Calculated properties

Ca7Ni4Sr [P1], biaxially strained by +4.5% in the (100) plane, cell otherwise fixed / DFT-HSE06 / calculated band gap 0.00 eV
AgMoRu5W [Amm2], biaxial ε∥ = +2.4%, (001) plane / WC / calculated band gap 0.00 eV
MgAl [C2/m] / TPSS / calculated band gap 0.00 eV [experiment: MgAl (phase not stated): band gap 0 eV (metallic, no gap)]
MgSe2 [R-3m] / DFT-r2SCAN / calculated band gap 0.24 eV
CsHgSe3Y [Cmcm], uniaxial strain ∥ [010]: +1.5%, transverse dimensions constant / DFT-HSE06 / calculated band gap 2.34 eV [experiment: unstrained CsHgSe3Y (orthorhombic, Cmcm): band gap 2.54 eV (single crystal, (001) face, measured on (001) crystal face)]
Al3Mo4 [Fmmm] / r²SCAN+SOC / calculated band gap 0.00 eV
LiNaO2Zn [P3m1], uniaxial strain ε = -2.4% along [0001] / DFT-HSE06 / calculated band gap 3.42 eV
Al4LuPd5 [P4/mmm] / rev-vdW-DF2 / calculated band gap 0.00 eV